DFT (LDA) predicts that Hf2Se2TeS (space group Pm, No. 6) (remark: doubtful: it includes the strain energy of another functional's geometry) has a mixing enthalpy with respect to P3m1 HfSeTe and P3m1 HfSeS of 8.621 meV per atom.